We ran GGA-PBEsol on CaRuO4 (I41/a) (-1% biaxial strain in the (001) plane) (remark: doubtful: the gap is so narrow that the bands may be crossed or inverted) and found that its theoretical electronic band gap is 0.09 eV.